DFT results

Formula  System  Method  Remark  Result
(101) face of α-cristobalite (SiO2) bearing 4.9 single silanols (≡Si–OH) per square nanometre  reaction O-Sc(C5H5)2* + H2O → O-Sc(C5H5)(OH)* + CpH (co-reactant's ligand exchange; following O-H* + ScCp3 → O-Sc(C5H5)2* + CpH; the grafted Sc is bonded to one O and one OH of the surface), cell area 1.63 nm²  transition-state theory on rev-vdW-DF2//r²SCAN+rVV10  r2SCAN+rVV10 missed its lab check on barriers; the products lie above the transition state  log10 of the barrier-crossing rate in s⁻¹ per vacant site from the gas phase at 300 °C and 1 Torr 3.9; log10 of the barrier-crossing rate in s⁻¹ per vacant site from the gas phase at 400 °C and 1 Torr 3.6; log10 surface reaction rate constant (s⁻¹, from the adsorbed state, 100 °C) 2.2; log10 surface reaction rate constant (s⁻¹, from the adsorbed state, 200 °C) 4.2; log10 surface reaction rate constant (s⁻¹, from the adsorbed state, 300 °C) 5.5; log10 surface reaction rate constant (s⁻¹, from the adsorbed state, 400 °C) 6.4
(2×1)-reconstructed Si0.5Ge0.5(100) surface with each dimer atom terminated by one chlorine atom  etch step Cl2(g) → Cl (held as an anion, near the surface but with no covalent bond to it) + Cl (on the site's neighbour Ge and the site's own Si), with the surface's Ge-Si (the named bond) parted (the first reaction of Cl2 near the Si-Ge dimer bond of (*Ge)2(*GeCl)SiCl), near the site: one Ge that starts bonded to Cl at 2.16, Si at 2.40, Si at 2.41 and Si at 2.46 Å, 1.22 nm² cell  transition-state theory on r²SCAN+rVV10  this method missed its lab check on barriers; another bond may react more easily; one random arrangement of the alloy  log₁₀ of the barrier-crossing rate (s⁻¹ per free site) from the gas phase at 25 °C and 1 Torr -4.0; log₁₀ of the barrier-crossing rate (s⁻¹ per free site) from the gas phase at 250 °C and 1 Torr -1.3; log₁₀ of the barrier-crossing rate (s⁻¹ per free site) from the gas phase at 600 °C and 1 Torr 0.3; log10 of the elementary-step rate constant in s⁻¹ from the adsorbed state at T = 25 °C 2.4; log10 of the elementary-step rate constant in s⁻¹ from the adsorbed state at T = 250 °C 6.3
Ge(111), with one F on each top Ge atom  etch step (*Ge)3GeF + HCl(g) → (*Ge)2GeClF + *GeH (HCl breaking the Ge-Ge back bond), 1.25 nm² cell  transition-state theory on r²SCAN+rVV10  this method missed its lab check on barriers  log10 r (r in s⁻¹ per free site) from the gas phase at 1 Torr, 25 °C -19.1; log10 r (r in s⁻¹ per free site) from the gas phase at 1 Torr, 250 °C -9.7; log10 r (r in s⁻¹ per free site) from the gas phase at 1 Torr, 600 °C -4.6; log10 k_ads→TS (s⁻¹) at 25 °C, adsorbed state as reactant -12.1
GaN(10-10), with one F on each top Ga and one H on each top N  etch step *NH + HI(g) → I (on 1 Ga) + *NH-H (HI splitting its H-I bond), 0.99 nm² cell  transition-state theory on r²SCAN+rVV10  not checked against measurements  log₁₀ of the barrier-crossing rate (s⁻¹ per free site) from the gas phase at 25 °C and 1 Torr -22.7; log₁₀ of the barrier-crossing rate (s⁻¹ per free site) from the gas phase at 250 °C and 1 Torr -12.0; log₁₀ of the barrier-crossing rate (s⁻¹ per free site) from the gas phase at 600 °C and 1 Torr -6.1; log10 of the elementary-step rate constant in s⁻¹ from the adsorbed state at T = 25 °C -20.5; log10 of the elementary-step rate constant in s⁻¹ from the adsorbed state at T = 250 °C -6.7; log10 of the elementary-step rate constant in s⁻¹ from the adsorbed state at T = 600 °C 0.7
Si(111):H (1 H per top Si)  etch step (*Si)3SiCl + HF(g) → (*Si)2SiClF + *SiH (HF breaking the Si-Si back bond), cell area 1.15 nm²  transition-state theory on RPBE//r²SCAN+rVV10  r2SCAN+rVV10 missed its lab check on barriers; other bonds change too  log₁₀ of the barrier-crossing rate (s⁻¹ per free site) from the gas phase at 25 °C and 1 Torr -31.3; log₁₀ of the barrier-crossing rate (s⁻¹ per free site) from the gas phase at 250 °C and 1 Torr -16.6; log₁₀ of the barrier-crossing rate (s⁻¹ per free site) from the gas phase at 600 °C and 1 Torr -8.6
clean GaP(001)-(2×4) mixed-dimer reconstruction  reaction Sb(CH3)3(g) → Sb(CH3)2* + CH3* (dissociative adsorption; Sb(CH3)2 goes to the P atom and CH3 to the Ga atom) at the two atoms of one dimer (bare Ga and bare P), cell area 2.36 nm²  transition-state theory on HSE06-D3(BJ)//r²SCAN+rVV10  r2SCAN+rVV10 missed its lab check on barriers  log10 of the barrier-crossing rate in s⁻¹ per vacant site from the gas phase at 400 °C and 1 Torr -1.9; log10 of the barrier-crossing rate in s⁻¹ per vacant site from the gas phase at 550 °C and 1 Torr -1.1; log10 of the barrier-crossing rate in s⁻¹ per vacant site from the gas phase at 700 °C and 1 Torr -0.5; log10 surface reaction rate constant (s⁻¹, from the adsorbed state, 400 °C) 0.7; log10 surface reaction rate constant (s⁻¹, from the adsorbed state, 550 °C) 2.8; log10 surface reaction rate constant (s⁻¹, from the adsorbed state, 700 °C) 4.4
β-Si3N4(0001) with 6.0 NH2 and 6.0 NH per nm²  reaction N-Ti(NH2)2(NMe2)* + NH3 → N-Ti(NH2)3* + HNMe2 (co-reactant's ligand exchange; following N-H* + Ti(NMe2)4 → N-Ti(NMe2)3* + HNMe2 and then N-Ti(NMe2)3* + NH3 → N-Ti(NH2)(NMe2)2* + HNMe2 and then N-Ti(NH2)(NMe2)2* + NH3 → N-Ti(NH2)2(NMe2)* + HNMe2; the grafted Ti is bonded to one NH of the surface), 1.50 nm² cell  transition-state theory on r²SCAN+rVV10  this method missed its lab check on barriers  log10 of the barrier-crossing rate in s⁻¹ per vacant site from the gas phase at 100 °C and 1 Torr -3.2; log10 of the barrier-crossing rate in s⁻¹ per vacant site from the gas phase at 200 °C and 1 Torr -2.1; log10 of the barrier-crossing rate in s⁻¹ per vacant site from the gas phase at 300 °C and 1 Torr -1.3; log10 of the barrier-crossing rate in s⁻¹ per vacant site from the gas phase at 400 °C and 1 Torr -0.7; log10 surface reaction rate constant (s⁻¹, from the adsorbed state, 100 °C) 1.6; log10 surface reaction rate constant (s⁻¹, from the adsorbed state, 200 °C) 4.0
H-precovered InN(000-1)  reaction GaH(g) + H* → GaH2* (insertion in a surface bond) at a surface N atom, 75% H coverage of the top-layer atoms, lateral cell area 1.30 nm²  transition-state theory on rev-vdW-DF2//r²SCAN+rVV10  not checked against measurements  log10 r (r in s⁻¹ per free site), from the gas phase at 1 Torr and 550 °C 4.5; log10 r (r in s⁻¹ per free site), from the gas phase at 1 Torr and 700 °C 4.3; log10 k_ads→TS (k in s⁻¹) at 400 °C 4.7; log10 k_ads→TS (k in s⁻¹) at 550 °C 6.2; log10 k_ads→TS (k in s⁻¹) at 700 °C 7.3